Within r2SCAN+rVV10, the etch step (*CH2)(*O)2SiF + H(g) → (*O)2SiHF + *CH2• (H• breaking the Si-C back bond, from the Si side; CH2 in place of one of the site's O neighbours) on hydroxylated α-cristobalite SiO2(101) surface with a single-silanol density of 4.9 OH/nm² (1.63 nm² cell) (remark: this method missed its lab check on barriers; semilocal DFT tends to lower or remove radicals' barriers) is found to have a reaction barrier with respect to the adsorbed reactant of 0.78 eV, a relative energy of the transition state, with the separated reactants as zero of 0.71 eV, an energy barrier for the back reaction of 0.41 eV and an overall activation energy, taken as the largest climb from any state to a later one of 0.78 eV.
Within PBEsol on HSE06 geometries, the tin–zinc complex (Sn_{In}–Zn_{Ga}) in InGaZnO4 (P2/m) (Ga and Zn ordered in rows, charge +1, spin 1/2, on the In site with 6 O at a mean 2.19 Å, about Cs symmetry, nucleus: Ga with 5 O at 1.89 to 2.00 Å, 1.94 Å from the atom with the most spin) (remark: not a gapped ground state in this method) is found to have a ⁶⁹Ga quadrupolar coupling constant CQ of 16.3 MHz and a site spin magnetisation (Voronoi-cell integration) of -0.005 electrons.
The reaction O-H* + Hf(NEtMe)4 → O-Hf(NEtMe)3* + HNEtMe (Hf(NEtMe)4 = tetrakis(ethylmethylamido)hafnium) at a full inhibitor layer of butanethiol (bound by BuSH + OH* → C4H9S* + H2O; 3.3 per nm²), less one molecule per cell, on a-HfO2 (6.7 OH/nm²) (1.19 nm² cell) was studied in r2SCAN+rVV10 (remark: one patch of a glass that a learned potential made), where its r‡(H–N) for the reacting atoms equals 1.47 Å, its r‡(Hf–O) for the reacting atoms equals 2.38 Å, its r‡(O–H) for the reacting atoms equals 1.09 Å and its r‡(Hf–N) for the reacting atoms equals 2.17 Å.
Within rev-vdW-DF2, Ge in place of one Ru atom 4.6 Å below the Ru(10-10) surface is found to have a Δz of Ge from the topmost clean-surface atoms (positive outward) of -4.61 Å, a Ge displacement from the ideal lattice site of 0.01 Å, a minimum Ge–Ru interatomic distance of 2.66 Å, a Bader net atomic charge Q(Ge) of 0.23 e and a max. host atom displacement of 0.04 Å.